Calculations on aqueous [Mg(C4H4O6)(H2O)5] (octahedral, singlet, ligand bound by 1 carboxyl O, protonated at alcohol O ×2; ligand, in any protonation state: L-tartrate) with B3LYP-D4/C-PCM with 12 explicit outer waters yield an average bond distance between Mg and the carboxyl O of the ligand of 2.079 Å, a Mg–water bond distance (avg.) of 2.096 Å, a count of donated hydrogen bonds to outer-sphere water of 6 and a no. of H-bonds accepted from outer H₂O of 9.